Calculated properties

bond-breaking step that turns adsorbed AlH(CH3)2F into adsorbed Al(CH3)2F plus hydrogen adatom on Al/Ru-terminated RuAl(110) by harmonic transition-state theory on rev-vdW-DF2 (remark: this method missed its lab check on barriers; the saddle has no imaginary mode on a rigid slab; the saddle is mainly another motion than the bond's breaking) -> log10 kf(200 °C) in s⁻¹ 12.4, log10 kf(300 °C) in s⁻¹ 12.4, log10 kf(400 °C) in s⁻¹ 12.4, base-10 logarithm of the per-site reverse rate constant in s⁻¹ at 300 °C and unit coverages 6.5
α-cristobalite SiO2(101) with 4.9 single silanols per nm², reaction O-Mn(EtCp)* + HCOOH → O-Mn(O2CH)* + EtCpH (co-reactant's ligand exchange; following O-H* + Mn(EtCp)2 → O-Mn(EtCp)* + EtCpH; the grafted Mn is bonded to one O and one OH of the surface), 1.63 nm² cell by HSE06-D3(BJ)//r2SCAN+rVV10 (remark: r2SCAN+rVV10 missed its lab check on barriers) -> activation barrier relative to the adsorbed state 0.48 eV, transition state energy with respect to the isolated reactants -0.48 eV, Ea,rev (from adsorbed products) 0.76 eV, energetic span of the reaction path, desorption included (largest rise from any state to a later one) 0.88 eV
V_O + S near the interface of a-HfO2 on a-In2O3, 5.4 Å into the amorphous HfO2 from interface 1 by HSE06 (remark: one site in one model) -> total spin magnetic moment (q = 0) 0.00 μ_B, nearest-neighbour distance of the S atom (S–Hf), q = 0 2.438 angstrom, IAO charge of the S atom, charge state 0 -0.50 e
hydrogen-passivated Si(100)-2×1 surface with one H bonded to each dimer Si atom, reaction Si-H* + InCl3 → Si-InCl2* + HCl (ligand exchange on a hydrogen-ended surface), 1.18 nm² cell by r2SCAN+rVV10 (remark: not checked against measurements; other bonds change too) -> reaction energy from separated reactants to separated products 0.01 eV, ΔE (separated reactants → adsorbed products, before desorption) -0.42 eV, E_des of the gas-phase product 0.43 eV
β-ZrF4(100) + 1 ZrF4 unit, reaction Zr(CH3COO)4* → Zr(CH3COO)4(g) at the added Zr atom (originally bonded to 6 F), 1.54 nm² cell by HSE06-D3(BJ)//r2SCAN+rVV10 (remark: not checked against measurements; a state may be metastable) -> E_des(etch product) 3.36 eV
polar orthorhombic (Pca21) Hf0.5Zr0.5O2 with Ba on 3.12% of the cation sites and Ta on 6.25% of the cation sites, stress-free, one quasi-random Zr15Hf14Ta2BaO64 cell by PBEsol (remark: not checked against measurements) -> lattice parameter a 5.260 angstrom, b-axis lattice parameter 5.052 angstrom, c-axis lattice constant 5.076 angstrom
clean C54-TiSi2(001), surface Si atom (bonded to 2 Si and 4 Ti, and to C of the adsorbate; 0.1 Å above the adsorbate-free surface's top heavy atom) beside intact adsorbed CF3, coverage 0.64 per nm² by r2SCAN+rVV10 (remark: the thin slab distorts; the surface is metastable, as it has a lower form) -> smallest bond length d(Si–Si) 2.49 angstrom, longest Si-Si bond distance 2.56 angstrom, minimum bond distance r_min(Si–Ti) 2.60 angstrom, largest bonded Si–Ti distance 2.95 angstrom, substrate–adsorbate bond distance d(Si–C) 1.98 angstrom
zircon-type ZrSiO4, Y substitutional on Zr adjacent to a La substitutional on Zr, charge 0, spin 1, about C1 symmetry, nucleus: Y with 8 O at 2.20 to 2.62 Å, part of the defect, 6.04 Å from the atom with the most spin by PBEsol on HSE06 geometries (remark: the defect's images may have set the spin's place; the isotropic part lacks core polarization) -> isotropic HFCC of ⁸⁹Y 1.87 MHz, ⁸⁹Y uniaxial hyperfine constant (A∥ − a_iso)/2 -0.93 MHz
CH3CH(CH3)OH* dissociation to CH3C(CH3)OH* and H* on the PhEt-covered Ru(0001) surface (1.3 PhEt/nm²), 1.59 nm² cell, PhEt: ethylbenzene by harmonic transition-state theory on optB88-vdW//rev-vdW-DF2 (remark: the same calculation in rev-vdW-DF2 missed its lab check on clean surfaces' barriers; any barrier to entering the layer is left out; may be too fast, as any rise to the separated fragments isn't counted) -> log10 of the reactive uptake coefficient at 300 °C, excluding site blocking by the layer -3.2
monoclinic (P21/c) Hf0.5Zr0.5O2 with Ge on 3.12% of the cation sites and Ce on 3.12% of the cation sites, stress-free, one quasi-random Hf15Zr15GeCeO64 cell by PBEsol (remark: not checked against measurements) -> mean optical dielectric constant 5.19
strontium-doped HfO2, antipolar orthorhombic phase (Pbca), 6.25% of cation sites doped, 3.12% of oxygen sites vacant as compensation, clamped to the polar phase's (001) plane at +2% biaxial strain, in its own lowest orientation, one quasi-random Hf30Sr2O62 cell by r2SCAN+rVV10 -> mean Sr charge state from Bader partitioning, positive for electron loss 1.61 e, mean Hf charge state from Bader partitioning, positive for electron loss 2.72 e, mean O charge state from Bader partitioning, positive for electron loss -1.37 e
zinc-blende SiGe [F-43m], interstitial H adjacent to a Si monovacancy, an ordered alloy, net spin 0 μB at charge +1 and 1 μB at charge 0 by HSE06 (remark: such energies were too low in their lab check) -> vertical emission energy for radiative capture of an electron by the defect in charge state +1 0.84 eV, Franck-Condon photoionization energy for hole release from charge +1 0.25 eV
bare monoclinic ZrO2(-111), F atom (in F4W; bonded to W, and to Zr of the surface; F-W 2.18 Å, F-surface Zr 2.10 Å) of the adsorbed product of the step WF5* → WF4* + F* (earlier: WF6 dissociates at its bond to F), coverage 0.75 per nm² by r2SCAN ΔSCF on r2SCAN+rVV10 geometries (remark: not checked against measurements; the product may have lower forms) -> ΔBE(F 1s) vs. F bonded to W in WF6(g) -3.62 eV, initial-state component of the F 1s binding energy shift with respect to F bound to W in gaseous WF6 -2.39 eV, F 1s BE shift due to final-state effects, referenced to F bound to W in WF6 vapor -1.23 eV
amorphous indium-zinc oxide (2:1 In:Zn), O atom (bonded to 3 In and 1 Zn at 1.95 to 2.26 Å), defect-free, quenched sample 5 by HSE06 on r2SCAN geometries (remark: such values missed their lab check; a learned potential made the glass) -> ¹⁷O C_Q -2.30 MHz
amorphous InGaZnO4 generated with a cooling rate of 3 K/ps, O atom (neighbours Zn at 1.90 Å (which has 5 O), Zn at 2.00 Å (4 O), In at 2.13 Å (5 O); 2.42 Å from the defect) at an O vacancy with one H 2.4 Å away (charge -1; as H on metal; the missing O was bonded to 2 Ga and 1 Zn; the metals nearest to the vacant site are Zn at 1.4 Å, Ga at 1.4 Å, Ga at 2.0 Å, Zn at 3.4 Å and Zn at 3.7 Å) by LAK on r2SCAN geometries (remark: such values missed their lab check; a learned potential made the glass; it may ionize in a larger cell; metals trap two of the electrons, and in HSE06 such forms are almost never as stable as charge +1) -> ¹⁷O C_Q -2.40 MHz, electric-field-gradient (EFG) asymmetry η 0.07
uncovered (110) surface of TiO2 in the rutile structure, ligand transfer O* + Htfac → O-H* + tfac* (tfac = trifluoroacetylacetonate), which hands tfac to a top Ti atom (originally bonded to 5 O), 1.15 nm² cell by HSE06-D3(BJ)//r2SCAN+rVV10 (remark: not checked against measurements; sensitive to the slab's thickness; the barrier may be largely the molecule's release from another site) -> activation barrier relative to the adsorbed state 0.24 eV, TS energy relative to separated reactants -1.20 eV, transition-state energy relative to the final state, ETS − EFS 1.00 eV, overall barrier (largest rise from any state to a later one) 0.24 eV
a 6-atom Re cluster on bare wurtzite ZnO(10-10), lowest heaped or upright form by r2SCAN+rVV10 -> minimum Re–Re distance within the cluster 2.26 angstrom, distance to the nearest surface O atom 2.01 angstrom, net atomic charge summed over the cluster, Bader method 1.34 e, Σm_Hirshfeld over the cluster atoms (spin only) 2.0 μ_B, cluster–substrate binding energy excluding the relaxation of the detached cluster (positive = bound) 9.13 eV
amorphous Ga-Zn oxide (Ga:Zn = 2:1), H atom (neighbours Ga at 1.63 Å (which has 4 O), Zn at 1.75 Å (3 O); nearest O at 2.62 and 2.68 Å) at an O vacancy holding one H (charge -1; as H on metal; the missing O was bonded to 2 Ga and 1 Zn; nearest metals Ga at 1.6 Å, Zn at 1.8 Å, Ga at 3.1 Å, Zn at 3.4 Å and Ga at 3.5 Å) by LAK on r2SCAN geometries (remark: such values missed their lab check, which had only other elements; a learned potential made the glass; metals trap two of the electrons) -> C_Q(²H) 0.080 MHz, electric-field-gradient (EFG) asymmetry η 0.24
reaction Si2H6* → 2 SiH3* on Si-terminated CoSi2(111) precovered with 1.3 iPr-amd per nm², 1.49 nm² cell, iPr-amd: N,N'-diisopropylacetamidinate by optB88-vdW//rev-vdW-DF2 (remark: the same calculation in rev-vdW-DF2 missed its lab check on clean surfaces' barriers) -> activation energy from the adsorbed reactant 1.21 eV, activation energy of the reverse reaction from the separately adsorbed products 2.14 eV, transition-state level on the energy profile, with the gas-phase reactant as zero 0.76 eV
subsurface interstitial O under the Si/Ti-terminated Ti5Si3(0001) surface, the most weakly bound atom of an adsorbed layer of 10.4 O atoms/nm² (5 per cell), with the others left on the surface, most stable site 2.15 to 4.3 Å deep by RPBE on rescaled rev-vdW-DF2 geometries (remark: the same calculation in rev-vdW-DF2 missed its lab check on pure metals; reference state: metastable, as a structure with one of the layer's atoms under the surface lies lower) -> relative energy vs. surface O -1.84 eV
hexagonal La2O3 [P-3m1], Ni on La's site, charge -2, spin 1/2, about C1 symmetry, nucleus: Ni with 3 O at 1.94 to 2.10 Å and 2 La at 3.00 to 3.02 Å, part of the defect and with the most spin by DD-PBE0 on HSE06 geometries (remark: transition-metal guests' couplings missed their lab check; much of the isotropic part may be the PAW potential's error; the orbital term is left out, and may be large) -> Fermi contact term for ⁶¹Ni 51.2 MHz
bare W(110), surface W atom (bonded to H and 10 W, and to Se of the adsorbate; 0.1 Å above the adsorbate-free surface's top heavy atom) beside reacted H2Se (split into Se (on W) and 2 × H (on W)), coverage 0.88 per nm² by r2SCAN ΔSCF on r2SCAN+rVV10 geometries (remark: its lab check passed, but had no case like this; other products may be lower) -> BE(W 4f7/2) relative to the Fermi edge with single-line experimental calibration 31.41 eV, W 4f7/2 chemical shift referenced to the substrate's own W 4f7/2 line 0.02 eV, W 4f7/2 CLS in the initial-state approximation, relative to the substrate peak 0.21 eV, final-state (screening) contribution to the W 4f7/2 binding energy shift from the substrate line -0.19 eV
a shorted capacitor of wurtzite Ga0.67Sc0.33N (0001) between Al-ended IrAl(001) electrodes, 8 cation planes thick, ordered alloy with zigzag chains of the rarer cation, CsCl-type IrAl strained to fit the film, abrupt single-domain model by r2SCAN+rVV10 (remark: not checked against measurements) -> ratio of the out-of-plane polarization in the middle of the film to that of the bulk 105 %
InP [F-43m], ordered alloy with C substituting for 1 of 8 In atoms, neutral In7CP8 cell of symmetry R3m, in tension along [111], other stresses relaxed by r2SCAN (remark: the cell distorts with no load, and only one orientation of that was followed) -> ΔV/V0 at 15% tensile strain 10.4 %, ΔV/V0 at 16.7% tensile strain 12.2 %, ΔV/V0 at 17.5% tensile strain 13.2 %, ΔV/V0 at 18.1% tensile strain 13.8 %